{"compound": "dilithium cyanamide", "space_group": "Fdd2", "method": "r²SCAN+rVV10", "ΔEf [eV per atom]": -0.7}
{"compound": "NbMo₃", "space_group": "Immm", "method": "r²SCAN", "ΔEf [eV per atom]": -0.1}
{"compound": "mercury(II) orthoborate", "space_group": "P-1", "method": "r²SCAN+rVV10", "ΔEf [eV per atom]": -1.4}
{"compound": "Ba2Tb2(CN2)5", "space_group": "Cmcm", "method": "r²SCAN+rVV10", "ΔEf [eV per atom]": -0.9}
{"compound": "IrTeCl", "space_group": "Pmmn", "method": "r²SCAN+D4", "ΔEf [eV per atom]": -0.5}
{"compound": "La₂Bi₂Th₃O₁₂", "space_group": "I4/mmm", "method": "r²SCAN+rVV10", "ΔEf [eV per atom]": -3.3}
{"compound": "Nb₂RuB₂", "space_group": "P4/mnc", "method": "PBE", "ΔEf [eV per atom]": -0.6}
{"compound": "NaLiSe", "space_group": "P4/nmm", "method": "r²SCAN", "ΔEf [eV per atom]": -1.4}
{"compound": "MoTeSe", "space_group": "P-6m2", "method": "r²SCAN+rVV10", "ΔEf [eV per atom]": -0.5}
{"compound": "cubic double perovskite lead scandium antimonate", "method": "r²SCAN", "ΔEf [eV per atom]": -2.0}
{"compound": "Ce3NiSb6", "space_group": "C2/m", "method": "r²SCAN", "ΔEf [eV per atom]": -0.9}
{"compound": "CsBaF3", "space_group": "P63/mmc", "method": "r²SCAN", "ΔEf [eV per atom]": -3.5}